Calculated properties

Task: estimate the optB88-vdW result for ordered W0.75Mo0.25S2 in No. 44 (under uniaxial strain of -3% in the [100] direction).
Answer: hole effective mass mh* harmonically averaged over directions 0.763 m0, energy difference ΔE with respect to the unstrained lattice 12.48 meV per atom and longitudinal stress in uniaxial tension (+) or compression (−) -7.518 GPa

Q: What does GGA-PBE give for 10H-ZnS in P63mc (-3% uniaxial strain along [1-100])?
A: The hole effective mass mh* harmonically averaged over directions is 0.433 m0.
Experiment gives unstrained ZnS (phase not stated) a hole mass of 0.57 m_e (weighted average).

Q: What does GGA-PBEsol give for Ge3N8Si2Ti in No. 6?
A: The hole effective mass mh* harmonically averaged over directions is 1.171 m0.

Task: estimate the GGA-PBEsol result for O6Pb2SnZr in No. 38 (biaxial ε∥ = -2%, (100) plane) (remark: doubtful).
Answer: hole effective mass mh* harmonically averaged over directions 0.652 m0

Q: What does TPSS give for SnPbSi2O8 in Pm (on the lattice of SnGeSi2O8)?
A: The hole effective mass mh* harmonically averaged over directions is 2.138 m0.

Q: What does PBE+D3 give for CO4Si in No. 20 (under uniaxial strain of -1.2% in the [001] direction)?
A: The hole effective mass mh* harmonically averaged over directions is 1.926 m0.

Task: estimate the GGA-PBE result for LaNaO6SrW in No. 216 (remark: doubtful).
Answer: hole effective mass mh* harmonically averaged over directions 2.265 m0

Task: estimate the GGA-PBEsol result for MgZnO2 in Cm (remark: doubtful).
Answer: hole effective mass mh* harmonically averaged over directions 0.838 m0

Q: What does GLLB-SC give for Ge2N4Si in No. 160?
A: The hole effective mass mh* harmonically averaged over directions is 0.953 m0.

Task: estimate the optB88-vdW result for ordered Hf0.75Zr0.25O2 in No. 65 (at p = 10 GPa) (remark: doubtful).
Answer: hole effective mass mh* harmonically averaged over directions 0.730 m0

Task: estimate the vdW-DF result for AlAs2In2P in No. 8 (under uniaxial strain of +1.6% in the [010] direction).
Answer: hole effective mass mh* harmonically averaged over directions 0.178 m0

Task: estimate the r²SCAN result for cadmium monosulfide in No. 156 (biaxial ε∥ = +1.5%, (0001) plane).
Answer: hole effective mass mh* harmonically averaged over directions 0.385 m0, energy difference ΔE with respect to the unstrained lattice 3.117 meV per atom and ⟨σ∥⟩ (tension positive) 1.456 GPa
Measurements on unstrained CdS (P63mc) find a hole mass of 0.8 m_e (300 K).

Q: What does r²SCAN give for Ba3O9SnTi2 in No. 123 (at p = 4 GPa) (remark: doubtful)?
A: The hole effective mass mh* harmonically averaged over directions is 1.389 m0.

Task: estimate the GGA-PBEsol result for ordered Mg0.25Zn0.75O in No. 156 (+1% (11-20) biaxial strain, out-of-plane dimension fixed).
Answer: hole effective mass mh* harmonically averaged over directions 0.605 m0, energy difference ΔE with respect to the unstrained lattice 1.962 meV per atom and ⟨σ∥⟩ (tension positive) 2.917 GPa

Task: estimate the GGA-PBEsol result for NbO10TaV2 in No. 6.
Answer: hole effective mass mh* harmonically averaged over directions 2.388 m0

Q: What does GGA-PBE give for AgF2Li in No. 166 (under uniaxial strain of -3% in the [1-100] direction, other dimensions fixed) (remark: doubtful)?
A: The hole effective mass mh* harmonically averaged over directions is 1.100 m0.